{"formula": "InGd2Ge2", "sg": "P4/mbm", "xc": "DFT-PBEsol", "energy to lift an f electron into the empty bands, in the Hubbard-I limit [eV]": 8.1}
{"formula": "europium(II) orthophosphate (Eu3(PO4)2)", "sg": "R-3m", "xc": "DFT-PBEsol", "energy to lift an f electron into the empty bands, in the Hubbard-I limit [eV]": 2.9}
{"formula": "W2U2C3", "sg": "C2/m", "xc": "DFT-PBEsol", "energy to lift an f electron into the empty bands, in the Hubbard-I limit [eV]": 2.6}
{"formula": "Ir2NpGe2", "sg": "P4/nmm", "xc": "DFT-PBEsol", "energy to lift an f electron into the empty bands, in the Hubbard-I limit [eV]": 0.6}
{"formula": "Be4UN4", "sg": "I4/m", "xc": "DFT-PBEsol", "energy to lift an f electron into the empty bands, in the Hubbard-I limit [eV]": 2.7}
{"formula": "EuBe3Al2O7", "sg": "R3m", "xc": "DFT-PBEsol", "energy to lift an f electron into the empty bands, in the Hubbard-I limit [eV]": 3.2}
{"formula": "Er2Ba3O6", "sg": "R-3c", "xc": "DFT-PBEsol", "energy to lift an f electron into the empty bands, in the Hubbard-I limit [eV]": 5.3}
{"formula": "EuLiO2", "sg": "P2_1/c", "xc": "DFT-PBEsol", "energy to lift an f electron into the empty bands, in the Hubbard-I limit [eV]": 8.0}
{"formula": "Ni2UP2", "sg": "I4/mmm", "xc": "DFT-PBEsol", "energy to lift an f electron into the empty bands, in the Hubbard-I limit [eV]": 3.5}
{"formula": "europium oxysulfate (Eu2O2(SO4))", "sg": "C2/c", "xc": "DFT-PBEsol", "energy to lift an f electron into the empty bands, in the Hubbard-I limit [eV]": 8.7}
{"formula": "Cu2EuGe2", "sg": "I4/mmm", "xc": "DFT-PBEsol", "energy to lift an f electron into the empty bands, in the Hubbard-I limit [eV]": 0.2}
{"formula": "EuLa2O3I3", "sg": "Pmmn", "xc": "DFT-PBEsol", "energy to lift an f electron into the empty bands, in the Hubbard-I limit [eV]": 8.5}